DFT results

Crystal, System, Functional, Remark, Result
gaseous SiCl3(NC4H8), NC4H8: pyrrolidino, PBE0-D3(BJ), -, harmonic vibrational frequency of the most intense IR band 583 cm-1
Cu interstitial near the SiO₂/Si₃N₄ interface, "0.5 Å into the amorphous SiO2 from interface 2, bonded to 2 N + 2 O at charge +2, bonded to 1 N + 1 O + 2 Si at charge -1", HSE06, one site in one model; a metastable level; its depth differs with its charge; this method missed its lab check; includes rebonding, optical (vertical) transition level ε_opt(0→+1) with respect to the valence band maximum of amorphous Si₃N₄ 0.76 eV; energy gained by relaxing the defect in charge state +1 from the geometry of charge state 0 2.61 eV; mass-weighted structural difference between the equilibrium geometries in charge states +1 and 0 36.0 amu^½ Å